Calculated properties

Q: What does HSE06 on r2SCAN geometries give for an O atom (bonded to 3 Ga; 3.68 Å from the defect) (the higher in coupling of 2 such) at an O vacancy (charge 0; the missing O was bonded to 4 Ga; nearest metals Ga at 2.0 Å, Ga at 2.1 Å, Ga at 2.3 Å, Ga at 2.3 Å and Ga at 3.1 Å) in Ga2O3 with an amorphous structure (remark: such values missed their lab check; a learned potential made the glass)?
A: The electric quadrupole coupling constant C_Q of the O-17 nucleus is 5.56 MHz.

Task: estimate the LAK on r2SCAN geometries result for an O atom (bonded to 2 In and 2 Ga at 1.89 to 2.47 Å) in amorphous In-Ga-Zn oxide (In:Ga:Zn = 1:4:1) (defect-free, quenched sample 4) (remark: such values missed their lab check; a learned potential made the glass).
Answer: electric quadrupole coupling constant C_Q of the O-17 nucleus 1.65 MHz

Q: What does r2SCAN give for an O atom (bonded to 2 In and 2 Zn; 3.50 Å from the defect) at interstitial H (charge -1; as a hydroxyl; nearest metals In at 2.2 Å, Zn at 2.3 Å, Zn at 2.3 Å, Zn at 2.5 Å and Zn at 2.8 Å) in amorphous InZnO_x (In/Zn = 1/1) (remark: such values missed their lab check; a learned potential made the glass; it may ionize in a larger cell; metals trap two of the electrons, and in HSE06 such forms are almost never as stable as charge +1)?
A: The electric quadrupole coupling constant C_Q of the O-17 nucleus is -3.15 MHz and the electric field gradient asymmetry parameter is 0.48.

Task: estimate the LAK on r2SCAN geometries result for an O atom (bonded to 3 In at 2.07 to 2.14 Å) (the lower in coupling of 2 such) in amorphous In-Ga oxide (In:Ga = 3:1) (defect-free, quenched sample 5) (remark: such values missed their lab check; a learned potential made the glass).
Answer: electric quadrupole coupling constant C_Q of the O-17 nucleus 2.75 MHz

Q: What does r2SCAN with semicore states give for an O atom (bonded to 4 Zn at 1.94 to 2.04 Å) in amorphous GaZnO_x (Ga/Zn = 1/2) (sample 4, generated by quenching, no defect introduced) (remark: such values missed their lab check; a learned potential made the glass)?
A: The electric quadrupole coupling constant C_Q of the O-17 nucleus is -1.49 MHz.

Q: What does HSE06 on r2SCAN geometries give for an O atom (neighbours In at 2.09 Å (which has 4 O), In at 2.10 Å (5 O), Ga at 2.10 Å (5 O), In at 2.15 Å (6 O); 2.67 Å from the defect) at an O vacancy with one H 2.2 Å away (charge -1; as H on metal; the missing O was bonded to 4 In; the metals nearest to the vacant site are In at 1.8 Å, In at 2.0 Å, In at 2.4 Å, In at 2.6 Å and In at 3.7 Å) in amorphous phase of In-Ga-Zn-O with 3:1:1 cation stoichiometry (remark: such values missed their lab check; a learned potential made the glass; it may ionize in a larger cell; metals trap two of the electrons, and in HSE06 such forms are almost never as stable as charge +1)?
A: The electric quadrupole coupling constant C_Q of the O-17 nucleus is -1.67 MHz and the electric field gradient asymmetry parameter is 0.63.

Task: estimate the r2SCAN with semicore states result for an O atom (bonded to 1 In and 2 Ga at 1.83 to 2.12 Å) in amorphous In-Ga oxide (In:Ga = 1:2) (defect-free, quenched sample 6) (remark: such values missed their lab check; a learned potential made the glass).
Answer: electric quadrupole coupling constant C_Q of the O-17 nucleus 4.76 MHz

Task: estimate the r2SCAN result for an O atom (bonded to 2 In and 2 Zn; 3.65 Å from the defect) at interstitial H (charge -1; as H on metal; nearest metals Zn at 1.7 Å, Zn at 1.9 Å, In at 2.3 Å, Zn at 2.5 Å and Zn at 3.1 Å) in amorphous phase of In-Ga-Zn-O with 5:1:6 cation stoichiometry (remark: such values missed their lab check; a learned potential made the glass; usually not the lowest form at this charge; includes a lasting rearrangement of the glass).
Answer: electric quadrupole coupling constant C_Q of the O-17 nucleus -2.34 MHz and electric field gradient asymmetry parameter 0.55